DFT results

wz-AlN:Sc (16.7 at.% of cations) with Sc in unbroken [0001] columns, stress-free, Al40Sc8N48 cell / HSE06 / static permittivity perpendicular to c (at fixed strain): 8.56 / static permittivity along c (at fixed strain): 10.93